DFT results

A H–H defect pair (H_i–H_i) in zinc-blende boron nitride (q = 0) was studied in r2SCAN (remark: such values missed their lab check, which had only other elements), where its initial-state B 1s core-level binding energy shift relative to the pristine crystal for an atom 0.2 Å from the defect center equals -1.17 eV, its B 1s ΔBE (initial state, defective minus perfect crystal, 3-atom average at 2.3 Å from the defect center) equals 0.36 eV, its B 1s ΔBE (initial state, defective minus perfect crystal, 3-atom average at 3.0 Å from the defect center) equals 0.05 eV and its B 1s ΔBE (initial state, defective minus perfect crystal, 3-atom average at 4.0 Å from the defect center) equals -0.12 eV.